We ran PBEsol (partly with r2SCAN force constants) + T-matrix and Boltzmann transport on La on Be's site in wurtzite BeO [P63mc] (charge +1, no free-carrier scattering, 1e20 defects/cm³, averaged over directions) (remark: the same calculation in r2SCAN missed its lab check on dopants that give free carriers; the defect's scattering is probably a little low) and found that its κ_lat at 300 K with boundary scattering (L = 20 nm) is 39.4 W m⁻¹ K⁻¹, its κ_lat at 300 K with boundary scattering (L = 100 nm) is 75.8 W m⁻¹ K⁻¹ and its κ_lat at 300 K with boundary scattering (L = 1000 nm) is 103 W m⁻¹ K⁻¹.

We ran ωB97X-D3(BJ) on gaseous Mo(CO)5(thf)⁺ (doublet, cation of: pentacarbonyl(tetrahydrofuran)molybdenum) and found that its ZPE is 4.382 eV.

When a Cr dopant on a C site (CrC) in Si2CN4 [Aea2] is calculated with DD-RSH-CAM (remark: the carriers may be the host's own; a charge may not be stable; this method missed its lab check), the lowest charge state that is stable is -4 e.

We ran transition-state theory on r2SCAN+rVV10 on the reaction O-H* + InMe2(dmp) → O-InMe(dmp)* + CH4 (first ligand exchange; dmp = 3-dimethylaminopropyl) on hydroxylated rutile SnO2(110), with 4.7 terminal OH and 4.7 bridging OH per nm² (1.29 nm² cell) (remark: this method missed its lab check on barriers; a barrierless path may exist; a higher saddle may lie on the way; other bonds change too; sensitive to the slab's thickness) and found that its base-10 logarithm of the rate constant (s⁻¹) at 100 °C, with the adsorbed state as the initial state is 9.7, its base-10 logarithm of the rate constant (s⁻¹) at 200 °C, with the adsorbed state as the initial state is 10.2, its base-10 logarithm of the rate constant (s⁻¹) at 300 °C, with the adsorbed state as the initial state is 10.6 and its base-10 logarithm of the rate constant (s⁻¹) at 400 °C, with the adsorbed state as the initial state is 10.9.

We ran RPBE//r2SCAN+rVV10 on the etch step (*N)2(*NH)SiF + HF(g) + NH3(g) → (*N)(*NH)SiF2 + *NH + NH3(g) (HF breaking the Si-N back bond (to *N), with NH3 as the proton's relay) on β-Si3N4(0001) (F: 6.0 nm⁻², NH: 6.0 nm⁻²) (simulation cell of 1.50 nm²) (remark: r2SCAN+rVV10 missed its lab check on barriers; a better way to the gas may need less) and found that its largest forward energy span between any two states of the reaction profile, including desorption is 1.39 eV.

When the reaction Al(OH)* + 2 F* → Al vacancy + AlF2(OH)(g) at a top Al atom (originally bonded to 6 F) on six-coordinate site of α-AlF3(01-12) (surface area of 1.92 nm² per cell) is calculated with ωB97M-V//r2SCAN+rVV10 (remark: not checked against measurements), the E_des of the etch product is 5.91 eV.

When the reaction W-O + H2S → W-SH + H-O of one molecule with one W-O bond in WO3 (amorphous) (at one typical 2.02 Å bond of the attacked WO5 unit, leaving O shared by 2 W with a bond angle of 170°, product-state values) is calculated with r2SCAN+rVV10 (remark: a learned potential made the glass; other bonds change too; its cells are open ones, with large voids; the attacked bond doesn't fully break), the r(W_attacked–O_leaving) is 2.24 angstrom, the separation between the W under attack and the incoming molecule's S is 2.33 angstrom, the d(S_molecule–H_transferred) is 3.10 angstrom and the r(leaving O···transferred H) is 0.97 angstrom.

We ran ωB97X-D3(BJ) on the gas-phase oxidative addition NbCp(CO)3 + NH3 → NbH(NH2)Cp(CO)3 and found that its ΔZPE of reaction is -3.0 kJ/mol.

We ran DD-r2SCAN on S on O's site next to a vacancy of Si in α-quartz SiO2 [P3221] (in its lowest form at each charge) (remark: depends on the cell's size; not checked against measurements) and found that its P_min (q = -2, EF at VBM), lowest principal value of the elastic dipole tensor Pij (P > 0 for expansion) is -12.2 eV, its elastic dipole P_mid (intermediate eigenvalue, positive for outward expansion of the crystal), charge -2, EF = VBM is 3.8 eV and its largest eigenvalue of the defect force-dipole tensor at charge -2, with the Fermi level at the valence band edge (positive when the defect expands the lattice) is 7.5 eV.

We ran optB88-vdW//rev-vdW-DF2 on HCHO* → CH2* + O* on Cp-precovered Ru(0001) (1.9 Cp/nm²) (in-plane cell area 1.59 nm²) (remark: not checked against measurements) and found that its reaction energy E_rxn, non-interacting separate adsorbates is -0.99 eV.

When the recoil ejection of HfF from the surface of a-HfO2 with OH at 6.7 per nm², then fluorine-substituted (F for OH, 5.0 per nm²) (outward normal recoil on the HfF moiety as a whole, bridging ligands shared with neighbours included, surface coordination 5 Hf-O/1 F-Hf, Hf 4.36 Å down from the highest atom, 1.19 nm² surface cell, 0 K) is calculated with r2SCAN molecular dynamics (remark: not checked against measurements; may be off, as the trajectory didn't conserve energy well; it passes close to another atom; a learned potential made the glass; the threshold for a recoil of one of its atoms alone could be quite different), the recoil energy threshold for removal of Hf as HfF2O is 26.0 eV.

When a Se dopant on an O site (SeO) in bixbyite In2O3 (μ_tot(q = +1) = 1 μB, μ_tot(q = 0) = 0 μB) is calculated with HISS + one-dimensional multiphonon theory with HSE06 coupling (remark: one charge is never the lowest (negative U); other routes probably dominate; such values missed their lab check badly, and real capture can be far faster), the direct multiphonon electron capture cross-section at 300 K, charge state +1 is 3.3e-15 cm².

We ran r2SCAN ΔSCF on r2SCAN+rVV10 geometries on a C atom (in C2H3O2; bonded to 2 O and C) of reacted acetic acid (split into C2H3O2 (on Y) and H (on O)) on bixbyite Y2O3(111) fluorinated to 3.1 bridge-bonded F atoms nm⁻² (areal coverage of 0.52 per square nanometer) (remark: not checked against measurements; other products may be lower) and found that its C 1s BE shift due to initial-state effects (ref. C bound to 2 O and C in AcOH vapour) is 0.05 eV.

When an ordered monolayer of the phosphonic acid C12H27O3P (R-PO(OH)2 → RPO3H* + H*, R = dodecyl, H* on a surface anion) on bare rutile GeO2(110) is calculated with r2SCAN+rVV10 on rev-vdW-DF2 geometries (remark: not checked against measurements; sensitive to the slab's thickness; a small difference, which magnifies errors), the reaction energy ΔEr per molecule inserted into the monolayer (from 2.80 to 3.74 molecules/nm², negative if downhill) is -2.5 eV.

When an O atom (of a hydroxyl; neighbours In at 2.20 Å (which has 5 O), In at 2.21 Å (6 O), Zn at 2.38 Å (5 O); H at 0.965 Å; 0.97 Å from the defect) at interstitial H (charge -1; as a hydroxyl; nearest metals Zn at 2.6 Å, Zn at 2.6 Å, In at 2.6 Å, In at 2.6 Å and Ga at 2.7 Å) in amorphous In-Ga-Zn oxide (In:Ga:Zn = 5:1:3) is calculated with r2SCAN meta-GGA (remark: such values missed their lab check; a learned potential made the glass; metals trap two of the electrons, and in HSE06 such forms are almost never as stable as charge +1; includes a lasting rearrangement of the glass), the NQCC C_Q for ¹⁷O is -6.18 MHz and the ηQ is 0.24.

We ran r2SCAN+rVV10 on the MoSSe/MoSSe bilayer (AbA BcB, bottom layer Se-Mo-S, top layer S-Mo-Se, both read upward) (under -2% biaxial strain, stacking listed bottom to top, anions in uppercase) (remark: not checked against measurements) and found that its valence band maximum at the Γ point with respect to the top-surface vacuum level is -5.027 eV, its layer 1 character of the valence-band maximum (bottom layer = 1) is 48 %, its layer 2 character of the valence-band maximum (bottom layer = 1) is 52 %, its EC − E_vac,top at 0.53 of the Γ→K path is -3.802 eV, its fraction of the CBM state localized on layer 1 from the bottom is 61 % and its fraction of the CBM state localized on layer 2 from the bottom is 39 %.

We ran r2SCAN+rVV10 on a B atom (in BI; bonded to I, and to 3 Cu of the surface) of reacted BI3 (split into BI (on Cu) and 2 × I (on Cu)) on clean (111) surface of copper (areal coverage of 1.14 per square nanometer) (remark: other products may be lower) and found that its bonded B–I distance is 2.10 angstrom, its distance from B to the nearest surface Cu atom is 1.99 angstrom, its max. B-Cu bond length (adsorbate-substrate) is 2.01 angstrom and its height relative to the topmost heavy atom of the surface before adsorption is 1.4 angstrom.

We ran RPBE on r2SCAN geometries on Ti diffusion via vacancies in MoC [P-6m2] (Mo-substitutional, in a pair with V_Mo, rich limits at Δμi = 0 or zero vacancy formation energy, whichever is reached first, without other compounds) (remark: the same calculation in r2SCAN missed its lab check; diffusion in real samples may be far faster) and found that its activation energy of diffusion with equilibrium vacancies, Mo-rich is 8.23 eV and its activation energy of diffusion with equilibrium vacancies, C-rich is 7.86 eV.

We ran DD-RSH-CAM on a Cr dopant on an As site (CrAs) in monoclinic As2Se3 (Wyckoff position 4e, coordinated by 3 Se at 2.42 Å on average) (remark: less sure for a partly filled d or f shell; this method missed its lab check) and found that its (1+/0) level relative to the valence band maximum is 0.13 eV, its donor ionization energy (1+/0) is 2.02 eV, its acceptor ionization energy (0/1-) is 0.97 eV and its (0/1-) level's depth below the conduction band minimum is 1.19 eV.

We ran one-shot HSE06 on r2SCAN+rVV10 orbitals and geometries on a freestanding Hf0.5Zr0.5O2 membrane with (201) faces and 8 cation layers, derived from the antipolar orthorhombic Pbca polymorph (indices based on a 10.0 × 5.2 × 5.1 Å unit cell, layered Hf/Zr ordering, 6 adsorbed H2O per face, 75 Å² surface cell) (remark: not checked against measurements) and found that its energy measured from the monoclinic (P21/c) bulk and a reservoir of free H2O at 0 K is 38.6 meV per cation and its energy of the uncleaved crystal above the bulk monoclinic phase (space group P21/c) is 54.8 meV per cation.

When an O atom (bonded to 1 Ga and 2 Zn; 2.72 Å from the defect) at an O vacancy (charge 0; the missing O was bonded to 2 Ga and 1 Zn; nearest metals Ga at 1.6 Å, Ga at 1.8 Å, Zn at 2.5 Å, Zn at 3.0 Å and Zn at 3.4 Å) in amorphous ternary oxide containing gallium and zinc in a mole ratio of 1 to 5 is calculated with LAK on r2SCAN geometries (remark: such values missed their lab check; a learned potential made the glass), the NQCC C_Q for ¹⁷O is 4.87 MHz.

When the P42/mnm phase of SnO2 in which sulfur substitutes for 1.04% of the oxygen atoms (5.7×10²⁰ dopants per cm³) (q = 0 dopants in a periodic supercell, undoped-host r2SCAN lattice parameters, site symmetry Cs, scalar-relativistic) is calculated with TASK on r2SCAN geometries (remark: not checked against measurements; another form is close in energy, and other methods may prefer it), the cell volume times rms matrix element of the dopant potential between conduction states separated by 0.57 Å⁻¹ and lying 1.07 eV from the band edge is 28 eV Å³.

When a Na dopant on a Mg site paired with a Ti dopant on a Mg site (NaMg–TiMg) in MgO [Fm-3m] (ground-state configuration in each charge state) is calculated with HSE06 hybrid DFT (remark: not checked against measurements), the relaxation volume for q = -1, EF at the VBM is 9.1 Å³ and the relaxation volume in charge state -1 with the Fermi level at the conduction band minimum is -1.2 Å³.

We ran r2SCAN+rVV10//rev-vdW-DF2 on the reaction Cu(hfac)(vtms)* → Cu(hfac)* + vtms* on Al-terminated θ-CuAl2(001) precovered with 1.6 hfac per nm² (1.83 nm² cell, hfac: hexafluoroacetylacetonate, vtms: vinyltrimethylsilane, SiC5H12) (remark: the same calculation in rev-vdW-DF2 missed its lab check on clean surfaces' barriers; the surface itself rearranges; the layer rearranges into a higher form than its reference, and a lower one may exist; further bonds break past the saddle) and found that its activation energy from the adsorbed reactant is 1.18 eV and its ETS relative to the gas-phase reactant is -1.72 eV.

When B-for-Ta substitution in amorphous TaC (avg. over sites) is calculated with r2SCAN meta-GGA (remark: not checked against measurements; a learned potential made the glass), the ΔE_sub, reference: bulk B, bulk Ta is 2.93 eV.

When a Hf dopant on an Al site paired with an O dopant on a N site (HfAl–ON) in 2H-AlN (charge +1, spin 1/2, about C1 symmetry, nucleus: Hf with 3 N at 1.99 to 2.10 Å and 1 O at 2.13 Å, part of the defect and with the most spin) is calculated with HSE06 hybrid DFT (remark: hardly checked against measurements for such a metal; the orbital term is left out, and may be large; the isotropic part lacks core polarization), the ¹⁷⁷Hf isotropic hyperfine parameter a_iso is 186 MHz and the ¹⁷⁷Hf dipolar HFC A_dip (A∥ = A_iso + 2A_dip) is 26.6 MHz.

When gaseous Fe(CO)3(NMe3) (name: tricarbonyl(trimethylamine)iron) is calculated with G0W0@ωB97X-D3(BJ)//ωB97X-D3(BJ) (remark: not checked against measurements), the EB of occupied level 7 (numbered from the HOMO, degenerate levels grouped) is 11.3 eV, the EB of occupied level 8 (numbered from the HOMO, degenerate levels grouped) is 13.7 eV, the EB of occupied level 9 (numbered from the HOMO, degenerate levels grouped) is 13.8 eV, the EB of occupied level 10 (numbered from the HOMO, degenerate levels grouped) is 13.9 eV, the EB of occupied level 11 (numbered from the HOMO, degenerate levels grouped) is 13.9 eV and the EB of occupied level 12 (numbered from the HOMO, degenerate levels grouped) is 14.3 eV.

When a single Co adatom at a B step (with a triangular microfacet) of Pd(111) is calculated with transition-state theory on r2SCAN+rVV10 with PBEsol's prefactor (remark: this method missed its lab check on barriers; the adatom is metastable, as it's lower once it enters or rearranges the surface; the slab's magnetism may be an artefact; the prefactor is assumed, and may be tenfold off; only a scale, as the barrier is under 3 kT), the step-down rate per path via exchange with a step-edge atom at 400 °C is 1.7e+11 s⁻¹.

We ran PBE0-D3(BJ)//ωB97X-D3(BJ) on the reactant complex of the gas-phase protolysis SiH(N(CH3)2)3 + HCOOH → Si(N(CH3)2)3(OCHO) + H2 (spin-zero state) (remark: not checked against measurements) and found that its relative enthalpy ΔH at 298 K (isolated reactants taken as zero) is -42.8 kJ/mol.

We ran rev-vdW-DF2 on an adatom of Ni on free-standing monolayer WSe2 (2H) under 2% biaxial compression (remark: not checked against measurements) and found that its binding energy of the free neutral atom to the sheet (positive if bound) is 2.68 eV.

When a Co dopant on an Y site (CoY) in yttrium aluminum garnet (Al5Y3O12) (chemical potentials referenced to the elemental phases) is calculated with HSE06 hybrid DFT (remark: a hybrid suits this metal reservoir poorly; not checked against measurements), the defect formation energy at the valence band maximum (q = -2) is 15.72 eV.

When a regular Ge-O bond adjacent to the GeO2/Ge(001) interface (1.4 Å into the amorphous GeO2 from interface 1, total charge 0, reaction: among the atoms of Ge-O + H2O, a step that breaks Ge-O and O-H and forms Ge-O and O-H) is calculated with HISS (remark: one path at one site in one model; not checked against measurements), the EIS relative to neutral site + H2O(g) is -0.02 eV and the formation energy of the final state from the neutral site and gas-phase H2O is 0.25 eV.